DFT results

rhombohedral Ca₂LaAg₂Al₇ [R3̄m]
functional: DFT-r2SCAN
bulk modulus: 74 GPa

tetragonal YPt₅Sb [P4/mmm]
functional: DFT-r2SCAN
bulk modulus: 180 GPa

monoclinic C₈H₁₂BrN₃O₃S [P2₁]
functional: r2SCAN+rVV10
bulk modulus: 18 GPa

monoclinic K₂Ce(NO₃)₆ [P2₁/c]
functional: DFT-r2SCAN
bulk modulus: 21 GPa

MnFeNi6 [P4/mmm]
functional: DFT-r2SCAN
bulk modulus: 201 GPa

CaAg5SbO6 [P-31c]
functional: DFT-r2SCAN
bulk modulus: 113 GPa

monoclinic MgPtZn₃ [P2₁/m]
functional: DFT-r2SCAN
bulk modulus: 90 GPa

tetragonal HfGeS [P4/nmm]
functional: DFT-r2SCAN
bulk modulus: 133 GPa